Q: What does r²SCAN molecular dynamics give for the recoil ejection of H2O from the surface of HBr-dosed clean amorphous HfO2, 5.0 HBr/nm² (single trajectory, recoil energy 4.162 eV, whole H2O group kicked along the outward surface normal, 1 O–Hf bond to the surface, group's O atom 3.60 Å below the topmost atom, 1.19 nm² cell, 0 K) (remark: may be off, as the trajectory didn't conserve energy well; a learned potential made the glass)?
A: The instantaneous restoring force experienced by the H2O moiety at time 8.03 fs is 1.81 eV/Å, the instantaneous restoring force experienced by the H2O moiety at time 17.26 fs is 2.89 eV/Å, the instantaneous restoring force experienced by the H2O moiety at time 28.34 fs is 2.03 eV/Å, the instantaneous restoring force experienced by the H2O moiety at time 46.98 fs is 1.71 eV/Å, the instantaneous restoring force experienced by the H2O moiety at time 93.32 fs is -0.57 eV/Å and the instantaneous restoring force experienced by the H2O moiety at time 120.32 fs is 0.15 eV/Å.